First-principles data

HgZn5S5Se (#156), -1.6% uniaxial strain along [0001]
functional: HSE06 hybrid DFT
lattice constant a: 3.933 Å
lattice constant c: 19.06 Å
density: 4.987 g/cm³
mean distance to the nearest neighbour: 2.365 Å
shortest distance from Se to its first shell of neighbours: 2.431 Å
longest distance from Se to its first shell of neighbours: 2.452 Å

FeIr2Al3 (P4/mmm)
functional: DFT (PBEsol)
lattice constant a: 2.935 Å
lattice constant c: 8.851 Å
density: 11.35 g/cm³
mean distance to the nearest neighbour: 2.521 Å

intermetallic Cr3Mn4 (#139)
functional: r2SCAN meta-GGA
lattice constant a: 2.784 Å
lattice constant c: 19.58 Å
density: 8.225 g/cm³
mean distance to the nearest neighbour: 2.375 Å

CMn2 (#12), spins up-up-down-down
functional: DFT (PBEsol)
lattice constant a: 4.812 Å
lattice constant b: 2.725 Å
lattice constant c: 4.278 Å
density: 7.216 g/cm³
mean distance to the nearest neighbour: 1.922 Å